Simulation summary

Task: estimate the HSE06+D3(BJ) result for Hf3TaSe8 (R-3m, No. 166).
Answer: density of states within about 0.4 eV of the Fermi level 0.213 states/eV per atom

Task: estimate the SG4 result for Pt3AuPd2Cu6 (I4mm, No. 107) (biaxial ε∥ = -1.5%, (100) plane) (remark: doubtful: the average over energy may be far from the value at the Fermi level itself, and can even change the other way).
Answer: density of states within about 0.4 eV of the Fermi level 0.817 states/eV per atom

Task: estimate the DFT-HSE06 result for CuAsTe (Pbcn) (on the lattice of CuAsSe).
Answer: density of states within about 0.4 eV of the Fermi level 0.159 states/eV per atom

Task: estimate the LAK result for Si3GeSn2 (P3m1) (-3% biaxial strain in the (0001) plane, other dimensions held).
Answer: density of states within about 0.4 eV of the Fermi level 0.144 states/eV per atom

Task: estimate the DFT-r2SCAN result for Fe2NiIrGe8 (Immm, No. 71).
Answer: density of states within about 0.4 eV of the Fermi level 0.267 states/eV per atom, spin polarisation near the Fermi level 28.20 % and largest spin moment on one atom 1.124 μB

Task: estimate the TASK result for Co8Fe4AlSi3 (Pm-3m, No. 221).
Answer: density of states within about 0.4 eV of the Fermi level 0.176 states/eV per atom, spin polarisation near the Fermi level 68.06 % and largest spin moment on one atom 3.146 μB

Task: estimate the WC result for RuCrSb2 (Pmc21) (spins up-down-up-down).
Answer: density of states within about 0.4 eV of the Fermi level 0.742 states/eV per atom, largest spin moment on one atom 2.452 μB and energy relative to the parallel start 94.60 meV per Cr atom

Task: estimate the HISS result for IrGe4 (P3121, No. 152) (biaxial ε∥ = -1.5%, (0001) plane).
Answer: density of states within about 0.4 eV of the Fermi level 0.153 states/eV per atom, energy relative to the unstrained cell 6.980 meV/atom and mean in-plane stress, positive in tension -4.371 GPa

Q: What does DFT-PBEsol give for Ti3Ni4 (R-3) (at 3 GPa)?
A: The density of states within about 0.4 eV of the Fermi level is 0.884 states/eV per atom.

Q: What does BEEF-vdW give for Nb3WSi2C6 (P3m1, No. 156)?
A: The density of states within about 0.4 eV of the Fermi level is 0.457 states/eV per atom.

Q: What does TM give for RhNi6Cu5 (Immm)?
A: The density of states within about 0.4 eV of the Fermi level is 1.183 states/eV per atom, the spin polarisation near the Fermi level is -28.84 % and the largest spin moment on one atom is 0.428 μB.

Q: What does r2SCAN+D4 give for BaAlAsPO8 (P3m1) (+3.6% shear strain between [1-100] and [0001])?
A: The density of states within about 0.4 eV of the Fermi level is 0.521 states/eV per atom.

Q: What does AM05 give for Pt7Ni (Fm-3m, No. 225) (ferromagnetic order)?
A: The density of states within about 0.4 eV of the Fermi level is 1.454 states/eV per atom, the spin polarisation near the Fermi level is -21.14 % and the largest spin moment on one atom is 0.880 μB.

Task: estimate the optPBE-vdW result for BaSrAg2BiSb (Imm2, No. 44).
Answer: density of states within about 0.4 eV of the Fermi level 0.118 states/eV per atom

Q: What does optB88-vdW give for Nb2W2CN2 (P1, No. 1)?
A: The density of states within about 0.4 eV of the Fermi level is 0.348 states/eV per atom.

Q: What does r2SCAN+D3(BJ) give for NbW3S4Se4 (P-6m2, No. 187) (biaxial ε∥ = -2%, (0001) plane)?
A: The density of states within about 0.4 eV of the Fermi level is 0.236 states/eV per atom, the energy relative to the unstrained cell is 13.57 meV/atom and the mean in-plane stress, positive in tension is -5.563 GPa.